First-principles data

an interstitial O2 molecule in amorphous In-Ga-Zn oxide (In:Ga:Zn = 1:1:2), Fermi level at the conduction band minimum, against O2 gas by HSE (remark: a learned potential made the glass; not checked against measurements, and a related check on crystals missed; without dispersion) -> standard deviation σ of ΔEf(q = -1) over sites adjoining voids 0.49 eV, standard deviation σ of ΔEf(q = -2) over sites adjoining voids 0.60 eV